First-principles data

When La₂InGe [Amm2] is calculated with DFT (PBEsol), the V/N is 29 Å3/atom.

We ran SevenNet-l3i5 (machine-learned potential) on BaAg₂GeSe₃S [Cm] and found that its V/N is 27 Å3/atom.

When UFe₂P₂ [I4/mmm] is calculated with SevenNet-0 (machine-learned potential), the V/N is 14 Å3/atom.

When Zr₃RuRh₂ [P3̄m1] is calculated with PET-OMAD-S (machine-learned potential), the V/N is 17 Å3/atom.